First-principles data

Within r²SCAN, BaLa₂O₂ in I4/mmm is found to have a formation energy of -2.45 eV per atom.